Compound  Case  Method  Remark  Energy change on segregation from an interstitial site in bulk MoSi$_{2}$ (negative if energetically favourable) [eV]
N interstitial segregant at the (114)[1-10] symmetrical tilt grain boundary in C11b-type MoSi$_{2}$  interstitial site of lowest energy, 1 impurity atom per 0.81 nm²  r2SCAN meta-GGA  not checked against measurements  -2.61